PBEsol+U predicts that Cu₅Sc₅O₁₃ in P1 (remark: signs depend on the cell's orientation) has a piezoelectric stress coefficient (e11) of 0.29 C/m², a piezoelectric stress coefficient (e12) of 1.59 C/m², a piezoelectric stress coefficient (e13) of 1.11 C/m², a piezoelectric stress coefficient (e14) of -0.26 C/m², a piezoelectric stress coefficient (e15) of 0.25 C/m² and a piezoelectric stress coefficient (e16) of -0.34 C/m².
DFT-r2SCAN predicts that Cu₂Al₂SeS₃ in C2 (remark: signs depend on the cell's orientation) has a piezoelectric stress coefficient (e34) of -0.11 C/m² and a piezoelectric stress coefficient (e36) of -0.06 C/m².
DFT-r2SCAN gives RbCO₂N₅ in Cc (remark: signs depend on the cell's orientation) a piezoelectric stress coefficient (e11) of -0.02 C/m², a piezoelectric stress coefficient (e12) of 0.00 C/m², a piezoelectric stress coefficient (e13) of -0.01 C/m², a piezoelectric stress coefficient (e15) of 0.02 C/m², a piezoelectric stress coefficient (e24) of -0.04 C/m² and a piezoelectric stress coefficient (e26) of -0.07 C/m².
DFT-r2SCAN predicts that BaAl₂GeS₆ in P1 (remark: signs depend on the cell's orientation) has a piezoelectric stress coefficient (e21) of -0.14 C/m², a piezoelectric stress coefficient (e22) of 0.20 C/m², a piezoelectric stress coefficient (e23) of 0.18 C/m², a piezoelectric stress coefficient (e24) of 0.04 C/m², a piezoelectric stress coefficient (e25) of 0.21 C/m² and a piezoelectric stress coefficient (e26) of 0.06 C/m².